DFT results

Task: estimate the AM05 result for orthorhombic ZrTiGe2Si2 (space group #22) (remark: doubtful: it includes the strain energy of another functional's geometry).
Answer: enthalpy of mixing ΔH_mix from the F222 end members TiGeSi and ZrGeSi 28.53 meV/atom